Computed values

Formula, Space group, Case, Functional, Remark, Result
Sc5As4Se, Immm, -, r2SCAN+rVV10, -, modulus of rigidity (G) 65 GPa; tensile modulus 158 GPa
SnP2S6, #146, -, r2SCAN+rVV10, -, atomic volume 22.6 Å³/atom
InPd5Se2, #139, -, r2SCAN meta-GGA, -, modulus of rigidity (G) 21 GPa; tensile modulus 54 GPa
Au3BN20O56, #2, (11-1) face, r2SCAN+rVV10, perhaps lowered by a distortion, E_surf 0.17 J m-2
PbFCl-type LaSF, -, -, r2SCAN meta-GGA, -, magnetic moment per atom 0.00 μ_B/atom
Ga2AgLiTe4, #82, (110) face, the study of adsorption in HSE06+D4 (starting from r2SCAN's structures), -, HSE06-D4 adsorption energy of CO -0.49 eV
CdY3N, #74, -, r2SCAN meta-GGA, -, atomic volume 22.3 Å³/atom
Th3AsN3, R3m, -, HSE06 hybrid DFT, -, calculated smallest valence-to-conduction band separation at the same k-point 1.61 eV; crystal density 9.96 g cm⁻³; ΔE vs. competing phases -1 meV/atom